Simulation summary

ZB GaAs, Ti_Ga center, charge 0, spin 1/2, about D2d symmetry, nucleus: As with 4 Ga at 2.45 to 2.46 Å, 6.18 Å from the atom with the most spin, mean of 4 alike | DD-PBE0 on HSE06 geometries (remark: the isotropic part lacks core polarization) | A_iso(⁷⁵As): -1.88 MHz | ⁷⁵As anisotropic hyperfine constant b (A∥ = a + 2b): -0.77 MHz